DFT results

PBE+D3(BJ) predicts that matlockite-type BaFI (uniaxial strain ∥ [110]: -0.75%) (remark: doubtful) has a hole mass (harmonic mean over directions) of 0.917 m_e.
DFT-PBE gives RbAgBr2 [P-3m1] a hole mass (harmonic mean over directions) of 1.242 m_e.
MS2 gives tetragonal ordered AgAl$_{0.5}$Ga$_{0.5}$S$_2$ [I-4] a hole mass (harmonic mean over directions) of 0.795 m_e.
DFT (LDA) gives w-boron nitride [P6$_3$mc] (uniaxial strain ∥ [1-100]: -1.2%) a hole mass (harmonic mean over directions) of 0.695 m_e, an energy relative to the unstrained cell of 2.512 meV/atom and a uniaxial stress, positive in tension of -11.70 GPa.
DFT-PBEsol predicts that rhombohedral ordered Cd$_{0.5}$Zn$_{0.5}$Sn$_{0.5}$Ge$_{0.5}$O$_3$ [R3] has a hole mass (harmonic mean over directions) of 2.433 m_e.
DFT (LDA) gives tetragonal ordered PbS$_{0.2}$Se$_{0.2}$Te$_{0.6}$ [I4mm] (remark: doubtful: the gap is so narrow that the bands may be inverted) a hole mass (harmonic mean over directions) of 0.110 m_e.
DFT-PBEsol predicts that orthorhombic tantala [Pmm2] has a hole mass (harmonic mean over directions) of 1.857 m_e.
DFT (LDA) predicts that Zn2SeTe [P3m1] has a hole mass (harmonic mean over directions) of 0.200 m_e, a shear modulus (Hill average) of 27.54 GPa, a Young's modulus (Hill average) of 71.86 GPa, an elastic constant C11 of 100.1 GPa and an elastic constant C12 of 45.46 GPa.
TPSS gives trigonal Al$_2$InScO$_6$ [P-3m1] (under 9 GPa) a hole mass (harmonic mean over directions) of 1.545 m_e.
DFT (r2SCAN) predicts that Na2ZnSiO4 [C2221] (remark: doubtful) has a hole mass (harmonic mean over directions) of 2.983 m_e.
AM05 predicts that tetragonal Ti$_2$PbBa$_3$O$_9$ [P4mm] (under 15 GPa) has a hole mass (harmonic mean over directions) of 0.526 m_e.
DFT-PBEsol predicts that rhombohedral Ga$_4$Cl$_7$ [R-3m] has a hole mass (harmonic mean over directions) of 2.610 m_e.